Ni (Fm-3m), 1/2⟨110⟩ edge dislocation with an He interstitial, Burgers vector b = 1/2⟨110⟩, ξ = ⟨112⟩, glide on (111), linear defect density of 1 per 8.7 Å / RPBE / distance between He and its closest neighboring atom in the bulk 1.79 angstrom / Löwdin atomic charge on He (bulk) 0.12 e / local magnetic moment of He in the bulk host (Hirshfeld partitioning) 0.01 Bohr magnetons
SiC (P6_3mc), He_i at the C-terminated core of the 90° Shockley partial of a basal-plane dislocation, 4H polytype, Burgers vector 1/3⟨1-100⟩, line along ⟨11-20⟩, glide plane (0001), core structure: glide set, with the single-period reconstruction, one defect per 12.3 Å of line / r2SCAN / distance between He and its closest neighboring atom at the core, charge 0 2.03 angstrom / q_Löwdin(He) at the dislocation core, defect charge q = 0 0.10 e / distance from the dislocation core center to the most stable site, q = 0 2.6 angstrom / excess Voronoi cell volume in the defect-free core at its preferred segregation site (charge state 0) 1.1 %